DFT results

With r2SCAN+rVV10, we obtain for the reaction Si-O + HBr → Si-Br + H-O of one molecule with one Si-O bond in amorphous MgSiO3 (at one 1.64 Å bond picked for a low transition state, with the attacked Si bonded to 4 O, and the leaving O to 2 Si and 1 Mg at angles of 124° and 130° to the bond, with the molecule beside it, before it reacts) (remark: a learned potential made the glass; other bonds change too) a distance from the attacked Si to the leaving O of 1.66 Å, a distance from the attacked Si to the molecule's Br of 3.15 Å, a distance from the molecule's Br to the transferred H of 1.74 Å and a distance from the leaving O to the transferred H of 4.53 Å.
With r2SCAN+rVV10, we obtain for the reaction Si-O + H2 → Si-H + H-O of one molecule with one Si-O bond in densified a-SiO2 (after reaction at a typical 1.62 Å bond between the Si under attack (4 O neighbors) and the leaving O (2 Si neighbors, bond angle 137°)) (remark: the glass is a bond-switching model) a distance from the attacked Si to the leaving O of 2.94 Å, a distance from the attacked Si to the molecule's attacking H of 1.44 Å, a distance from the molecule's attacking H to the transferred H of 1.99 Å and a distance from the leaving O to the transferred H of 0.96 Å.